{"formula": "Ag2Cu3Al8(110) slab", "sg": "Cmmm", "case": "13.7 Å film", "xc": "AM05", "work function [eV]": 4.09}